Hg₂O [C2/c] by r2SCAN+rVV10 -> V/N 20.8 Å³/atom
ZrNI [P2₁/m] by DFT-LDA -> net magnetization 0.00 μB per atom